Compound; Symmetry; Case; Functional; Result
trigonal Hg₃SeTe₂(112̄0) slab; #156; 6.8 Å slab; PET-OMAD-S (machine-learned potential); surface energy per unit area 0.17 J m⁻²
TaTe₂ (tantalum telluride); -; 2D slab; DFT (LDA); work function φ 4.68 eV